Task: estimate the optPBE-vdW result for a (100) slab of Ba2CdP2 [Cmc21, #36] (8.9 Å thin film) (remark: doubtful: it includes the strain energy of another functional's geometry).
Answer: surface energy 0.9 J/m^2

Task: estimate the DFT (PBEsol) result for a (010) slab of Zn5SSe2Te2 [Cm, #8] (4.1 Å thin film).
Answer: surface energy 0.3 J/m^2

Q: What does r²SCAN+rVV10 give for a (110) slab of Sc2In2GaN5 [C2/m, #12] (12.1 Å thin film)?
A: The surface energy is 2.4 J/m^2.

Q: What does DFT (r2SCAN) give for a (010) slab of ScO2 [C2/m, #12] (8.4 Å thin film)?
A: The surface energy is 1.6 J/m^2.

Task: estimate the DFT (PBEsol) result for a (100) slab of SrRhGa [P4/nmm, #129] (13.1 Å thin film).
Answer: surface energy 1.1 J/m^2

Task: estimate the DFT (PBEsol) result for a (10-11) slab of W3Te4 [R-3, #148] (14.1 Å thin film).
Answer: surface energy 0.4 J/m^2

Task: estimate the r²SCAN+D3(BJ) result for a (10-11) slab of Ca3N2 [P-3m1, #164] (14.8 Å thin film) (remark: doubtful: it includes the strain energy of another functional's geometry).
Answer: surface energy 1.0 J/m^2

Task: estimate the r²SCAN+rVV10 result for the (100) surface of NbCoP [Pnma] (9.1 Å film).
Answer: surface energy 3.1 J/m^2

Task: estimate the hybrid DFT (HSE06) result for the (100) surface of Ti2Zn5Si [Pbam] (13.7 Å film) (remark: doubtful: it includes the strain energy of another functional's geometry).
Answer: surface energy 1.9 J/m^2

Q: What does DFT (PBEsol) give for a (100) slab of Cd2Zn3S2Se3 [Imm2, #44] (8.0 Å thin film)?
A: The surface energy is 0.4 J/m^2.

Q: What does DFT (r2SCAN) give for a (100) slab of Nb5Fe [Cmmm, #65] (4.5 Å thin film) (remark: doubtful: it includes the strain energy of another functional's geometry)?
A: The surface energy is 2.3 J/m^2.

Q: What does r²SCAN+SOC give for a (10-10) slab of Zr3PtCu2Al3 [P-62m, #189] (11.4 Å thin film) (remark: doubtful: it includes the strain energy of another functional's geometry)?
A: The surface energy is 2.2 J/m^2.

Task: estimate the DFT (r2SCAN) result for a (100) slab of FePt3Ga [C2/c, #15] (6.5 Å thin film).
Answer: surface energy 1.5 J/m^2

Task: estimate the DFT (r2SCAN) result for a (111) slab of Mg6Ga2N [Fm-3m, #225] (14.9 Å thin film).
Answer: surface energy 0.8 J/m^2

Q: What does SevenNet-0 (machine-learned potential) give for a (100) slab of In3Al2PAs4 [Imm2, #44] (6.2 Å thin film)?
A: The surface energy is 0.5 J/m^2.

Task: estimate the GAM result for a (110) slab of Ti2TaNbC4 [P4mm, #99] (6.6 Å thin film) (remark: doubtful: it includes the strain energy of another functional's geometry).
Answer: surface energy 1.2 J/m^2

Task: estimate the DFT (PBEsol) result for a (001) slab of GaO [P41212, #92] (6.7 Å thin film).
Answer: surface energy 1.5 J/m^2

Task: estimate the DFT (PBEsol) result for the (001) surface of UB12 [Fm-3m] (7.4 Å film).
Answer: surface energy 4.2 J/m^2

Task: estimate the SG4 result for a (001) slab of CuSn2 [Pnma, #62] (11.7 Å thin film) (remark: doubtful: it includes the strain energy of another functional's geometry).
Answer: surface energy 0.6 J/m^2

Task: estimate the r²SCAN+SOC result for a (010) slab of Ti3Ir2CuGaAl2 [Amm2, #38] (18.6 Å thin film).
Answer: surface energy 2.5 J/m^2

Q: What does PET-OMat-S (machine-learned potential) give for a (110) slab of Ti4VPd3 [P4/mmm, #123] (8.1 Å thin film)?
A: The surface energy is 1.7 J/m^2.

Q: What does DFT (r2SCAN) give for the (010) surface of ZrSnO4 [C2/c] (10.6 Å film)?
A: The surface energy is 0.9 J/m^2.

Task: estimate the DFT (PBEsol) result for a (100) slab of Hf2Zr3Rh3 [Immm, #71] (5.1 Å thin film).
Answer: surface energy 2.3 J/m^2

Task: estimate the hybrid DFT (HSE06) result for the (010) surface of Sr2Zn3O5 [Immm] (4.2 Å film).
Answer: surface energy 0.7 J/m^2

Q: What does DFT (r2SCAN) give for the (11-20) surface of CaHg2 [P6/mmm] (12.2 Å film)?
A: The surface energy is 0.8 J/m^2.

Q: What does DFT (LDA) give for a (11-20) slab of Zr4GaSnC2 [P-6m2, #187] (6.6 Å thin film) (remark: doubtful: it includes the strain energy of another functional's geometry)?
A: The surface energy is 2.2 J/m^2.

Task: estimate the PET-MAD-S 1.6 (machine-learned potential) result for the (110) surface of Mg4AgGa5 [P4/mmm] (4.2 Å film).
Answer: surface energy 0.7 J/m^2

Q: What does hybrid DFT (HSE06) give for a (100) slab of Tl2HgGeTe4 [I-42m, #121] (4.2 Å thin film)?
A: The surface energy is 0.2 J/m^2.

Q: What does DFT (r2SCAN) give for a (100) slab of SrMgAg [P4/nmm, #129] (11.3 Å thin film)?
A: The surface energy is 0.7 J/m^2.

Task: estimate the EAM (force field) result for a (110) slab of TiTa2Mo3 [P4/mmm, #123] (6.7 Å thin film).
Answer: surface energy 2.0 J/m^2

Task: estimate the SevenNet-l3i5 (machine-learned potential) result for the (110) surface of Sc5ZrIn4 [P4/mmm] (9.3 Å film).
Answer: surface energy 0.8 J/m^2

Task: estimate the SG4 result for a (100) slab of LiCl2 [P-1, #2] (7.0 Å thin film) (remark: doubtful: it includes the strain energy of another functional's geometry).
Answer: surface energy 0.0 J/m^2